{"formula": "SiCl4* → SiCl3* + Cl* on Nb-precovered, Si-terminated NbSi2(10-12) (16.9 Nb/nm²)", "case": "1.53 nm² surface supercell", "xc": "r2SCAN+rVV10//rev-vdW-DF2", "remark": "the same calculation in rev-vdW-DF2 missed its lab check on clean surfaces' barriers; the surface itself rearranges; the layer rearranges into a lower form than its reference; the layer is metastable; only an estimate, as no saddle converged; a reactant or product has no intact minimum", "energy of the transition state relative to the gas-phase reactant [eV]": -0.87, "energy of the transition state less that on the clean surface, both relative to the gas [eV]": -0.99}
{"formula": "the reaction Al(EtCp)Cl2* → Al(EtCp)Cl* + Cl* on Al-terminated NiAl(100)", "xc": "rev-vdW-DF2", "remark": "this method missed its lab check", "energy of the transition state relative to the gas-phase reactant [eV]": -2.99}
{"formula": "reaction N2H4* → NH2NH* + H* on Rh(211) precovered with 1.7 hfac per nm²", "case": "1.78 nm² cell, hfac: hexafluoroacetylacetonate", "xc": "optB88-vdW//rev-vdW-DF2", "remark": "the same calculation in rev-vdW-DF2 missed its lab check on clean surfaces' barriers; the layer has a lower arrangement that the search missed; the barrier may be too high, as the path starts above the reactants' lowest state; the layer rearranges into a higher form than its reference, and a lower one may exist; the search may have missed a lower arrangement of the layer; any barrier to entering the layer is left out", "energy of the transition state relative to the gas-phase reactant [eV]": -1.00}
{"formula": "elementary step Ir(acac)3* → Ir(acac)2* + acac* on Ir(211) with 1.1 acac nm⁻² preadsorbed", "case": "1.82 nm² cell, acac: acetylacetonate", "xc": "optB88-vdW//rev-vdW-DF2", "remark": "the same calculation in rev-vdW-DF2 missed its lab check on clean surfaces' barriers; any barrier to entering the layer is left out; DFT didn't follow the whole path", "energy of the transition state relative to the gas-phase reactant [eV]": -1.75}
{"formula": "reaction MoO2(acac)2* → MoO2(CH3C(O)CC(CH3)O)(acac)* + H* on Mo(110) precovered with 1.1 acac per nm²", "case": "1.75 nm² cell, acac: acetylacetonate", "xc": "RPBE//rev-vdW-DF2", "remark": "the barrier may be far too high, as the path may not begin at the reactant's lowest pose; the search may have missed a lower arrangement of the layer", "energy of the transition state relative to the gas-phase reactant [eV]": -1.65}
{"formula": "the reaction Pt(CH3)3(Cp)* → Pt(CH3)2(Cp)* + CH3* on Si-terminated PtSi(011) (axes b < a < c) precovered with 2.5 H per nm²", "case": "1.58 nm² cell", "xc": "rev-vdW-DF2", "remark": "this method missed its lab check on clean surfaces' barriers; any barrier to entering the layer is left out; only an estimate, as no saddle converged", "energy of the transition state relative to the gas-phase reactant [eV]": -0.29}
{"formula": "reaction CoCp(CO)2* → Co(cyclo[CCHCHCHCH])(CO)2* + H* on Si-terminated CoSi2(111) precovered with 6.1 I per nm²", "case": "1.49 nm² surface supercell", "xc": "RPBE//rev-vdW-DF2", "remark": "the layer rearranges into a higher form than its reference, and a lower one may exist; the search may have missed a lower arrangement of the layer", "energy of the transition state relative to the gas-phase reactant [eV]": 3.46}
{"formula": "splitting of Ti(CH3)Cl3* into TiCl3* + CH3* on the mixed silicon/titanium-terminated Ti5Si3(0001) surface", "xc": "RPBE//rev-vdW-DF2", "remark": "a stray imaginary mode, so a lower structure may lie near; the program warned about an electronic state; it probably has a faster way to split", "energy of the transition state relative to the gas-phase reactant [eV]": -0.81}
{"formula": "O2* → 2O* step on Ru(0001) precovered with N,N'-dimethylacetamidinate (Me-amd) at 3.1 per nm²", "case": "1.59 nm² cell, Me-amd: N,N'-dimethylacetamidinate", "xc": "r2SCAN+rVV10//rev-vdW-DF2", "remark": "the same calculation in rev-vdW-DF2 missed its lab check on clean surfaces' barriers; any barrier to entering the layer is left out", "energy of the transition state relative to the gas-phase reactant [eV]": -2.46}
{"formula": "SiH4(a) → SiH3(a) + H(a) on Si-terminated t-WSi2(112) predosed to a coverage of 14.5 O atoms/nm²", "case": "1.24 nm² surface supercell", "xc": "r2SCAN+rVV10//rev-vdW-DF2", "remark": "the same calculation in rev-vdW-DF2 missed its lab check on clean surfaces' barriers; the layer has a lower arrangement that the search missed; the barrier may be too high, as the path starts above the reactants' lowest state; the surface itself rearranges; the layer rearranges into a higher form than its reference, and a lower one may exist; may include a further rebuilding of the surface", "energy of the transition state relative to the gas-phase reactant [eV]": 1.88}
{"formula": "elementary step AlI* → Al* + I* on the mixed Al/Rh-terminated RhAl(110) surface bearing 8.9 pre-adsorbed O per nm²", "case": "1.01 nm² surface supercell", "xc": "RPBE//rev-vdW-DF2", "remark": "the surface itself rearranges; may include a further rebuilding of the surface; any barrier to entering the layer is left out", "energy of the transition state relative to the gas-phase reactant [eV]": -2.40}
{"formula": "reaction H2* → 2 H* on Ru/Si-terminated CsCl-type RuSi(110) precovered with 8.2 Cl per nm²", "case": "0.97 nm² surface supercell", "xc": "r2SCAN+rVV10//rev-vdW-DF2", "remark": "the same calculation in rev-vdW-DF2 missed its lab check on clean surfaces' barriers; the layer has a lower arrangement that the search missed; the surface itself rearranges; the search may have missed a lower arrangement of the layer", "energy of the transition state relative to the gas-phase reactant [eV]": 0.52, "energy of the transition state less that on the clean surface, both relative to the gas [eV]": 0.91}
{"formula": "elementary step *TiI4 → *TiI3 + *I on Si-terminated C54-TiSi2(111) in the presence of 8.8 preadsorbed CH3 per nm²", "case": "1.36 nm² surface supercell", "xc": "RPBE//rev-vdW-DF2", "remark": "the surface itself rearranges; the layer rearranges into a higher form than its reference, and a lower one may exist; may include a further rebuilding of the surface", "energy of the transition state relative to the gas-phase reactant [eV]": 2.37}
{"formula": "reaction Pt(CH3)3(Cp)* → Pt(CH2)(CH3)2(Cp)* + H* on Pt(111)", "xc": "RPBE//rev-vdW-DF2", "energy of the transition state relative to the gas-phase reactant [eV]": 1.04}
{"formula": "reaction Si2Cl6* → 2 SiCl3* on Co/Si-terminated CoSi(100) precovered with 2.6 Me-amd per nm²", "case": "1.56 nm² cell, Me-amd: N,N'-dimethylacetamidinate", "xc": "RPBE//rev-vdW-DF2", "remark": "the barrier may be too high, as the path starts above the reactants' lowest state; the barrier may be too low, as DFT didn't follow the whole path", "energy of the transition state relative to the gas-phase reactant [eV]": 2.72}
{"formula": "HBr* → Br* + H* step on Al-terminated Al3Ti(110) carrying a preadsorbed bromine density of 8.6 per nm²", "case": "1.4 nm² surface supercell", "xc": "optB88-vdW//rev-vdW-DF2", "remark": "the same calculation in rev-vdW-DF2 missed its lab check on clean surfaces' barriers; the layer has a lower arrangement that the search missed; the surface itself rearranges; counts from the reactant's rearranged layer; may include a further rebuilding of the surface", "energy of the transition state relative to the gas-phase reactant [eV]": 0.71, "energy of the transition state less that on the clean surface, both relative to the gas [eV]": 0.95}
{"formula": "reaction SiH3N(CH3)2* → N(CH3)2* + SiH3* on Si-terminated tetragonal MoSi2(112) precovered with 14.5 F per nm²", "case": "1.24 nm² surface supercell", "xc": "optB88-vdW//rev-vdW-DF2", "remark": "the same calculation in rev-vdW-DF2 missed its lab check on clean surfaces' barriers; the layer has a lower arrangement that the search missed; the barrier may be too high, as the path starts above the reactants' lowest state; the surface itself rearranges; the layer rearranges into a higher form than its reference, and a lower one may exist; may include a further rebuilding of the surface", "energy of the transition state relative to the gas-phase reactant [eV]": 1.91, "energy of the transition state less that on the clean surface, both relative to the gas [eV]": 2.75}
{"formula": "reaction NiCp(NO)* → Ni(Cp)* + NO* on Ni/Si-terminated NiSi(111) precovered with 2.6 N(CH3)2 per nm²", "case": "1.16 nm² surface supercell", "xc": "r2SCAN+rVV10//rev-vdW-DF2", "remark": "the same calculation in rev-vdW-DF2 missed its lab check on clean surfaces' barriers; the layer rearranges into a higher form than its reference, and a lower one may exist", "energy of the transition state relative to the gas-phase reactant [eV]": -1.76, "energy of the transition state less that on the clean surface, both relative to the gas [eV]": 1.14}
{"formula": "elementary step AlH(CH3)2* → Al(CH3)2* + H* on Al3Sc(111) (Al/Sc termination, Cl precoverage 8.6 nm⁻²)", "case": "1.16 nm² surface supercell", "xc": "rev-vdW-DF2", "remark": "this method missed its lab check on clean surfaces' barriers; the saddle has no imaginary mode on a rigid slab; the layer rearranges into a higher form than its reference, and a lower one may exist; any barrier to entering the layer is left out", "energy of the transition state relative to the gas-phase reactant [eV]": -1.24}
{"formula": "Mo3Si(110) surface reaction SiHCl3* → SiCl3* + H* (Si-terminated slab, 8.9 at./nm² of preadsorbed Si)", "case": "1.35 nm² surface supercell", "xc": "RPBE//rev-vdW-DF2", "energy of the transition state relative to the gas-phase reactant [eV]": 1.12}
{"formula": "the reaction SiF2I2* → SiFI2* + F* on Si-terminated HfSi(210) (axes b < c < a)", "xc": "RPBE//rev-vdW-DF2", "remark": "it probably has a faster way to split", "energy of the transition state relative to the gas-phase reactant [eV]": 0.06}
{"formula": "reaction Cu(P(CH3)3)(acac)* → Cu(acac)* + P(CH3)3* on Al-terminated θ-CuAl2(001) precovered with 15.9 Al per nm²", "case": "1.83 nm² cell, acac: acetylacetonate", "xc": "r2SCAN+rVV10//rev-vdW-DF2", "remark": "the same calculation in rev-vdW-DF2 missed its lab check on clean surfaces' barriers", "energy of the transition state relative to the gas-phase reactant [eV]": -2.71}